Computed values

* MnFePt4Ga2 [P4/mmm]: r²SCAN spin polarisation near the Fermi level -44.06 %, largest spin moment on one atom 4.038 μB
* La3BiIn4O12 [Pm]: SevenNet-0 (machine-learned potential) bulk modulus 134 GPa
* ZrPd5Ag2 [I4/mmm], (100) surface, 10.1 Å film: r²SCAN density of states within about 0.2 eV of the Fermi level 0.272 states/eV per atom
* MgScCuZn [F-43m]: r²SCAN formation energy -0.27 eV/atom
* platinous sulfide (PtS) [P42/m], substitutional Mo impurity at the Pt site (Mo(Pt)) (site 3 of 3), on 1 of 16 sublattice sites: r²SCAN substitution energy 1.15 eV
* SrLaO4 [C2/m]: GGA-PBEsol bulk modulus 76 GPa
* Hf3ZrPt4Al2Bi2 [C2]: GGA-PBEsol formation energy -0.88 eV/atom
* SnGe7Se7Te [Pmm2], neutral Se vacancy (site 3 of 5), 32-atom cell, from the pure elements: r²SCAN (remark: doubtful) formation energy 2.18 eV
* thorium(IV) carbide (ThC), (001) thin film, ~8 Å thick, outermost Th replaced by Nb: v2-sregTM density of states within about 0.2 eV of the Fermi level 0.544 states/eV per atom
* Sc2AgAuSn2S8 [Imm2]: DFT-LDA (remark: doubtful: it includes the strain energy of another functional's geometry) formation energy -0.96 eV/atom
* ZnPb3Si2 [Pn-3m]: WC (remark: doubtful: the cell and its end members may not have kept one structure) energy of mixing from Zn2Si and Pb2Si in the Fm-3m structure 135.5 meV/atom
* BaLaO2I [I4mm]: GGA-PBEsol shear modulus (Hill average) 19.13 GPa, Young's modulus (Hill average) 49.18 GPa, elastic constant C11 94.39 GPa, elastic constant C12 29.69 GPa, elastic constant C13 19.90 GPa, elastic constant C33 43.88 GPa